r²SCAN gives an In atom (with a share of the trapped electrons; neighbours O at 2.10, 2.17 and 2.22 Å; nearest metal Ga at 2.57 Å; 5.11 Å from the defect) at an O vacancy holding one H (charge -1; as H on metal; the missing O was bonded to 1 In, 1 Ga and 2 Zn; nearest metals Zn at 1.9 Å, Zn at 2.1 Å, In at 2.7 Å, Ga at 2.7 Å and Zn at 3.1 Å) in InGaZnO4 with an amorphous structure (remark: a learned potential made the glass; metals trap two of the electrons, and in HSE06 such forms are almost never as stable as charge +1) a gain of s electrons in the atom's sphere (relative to the same atom without the defect) of 0.20.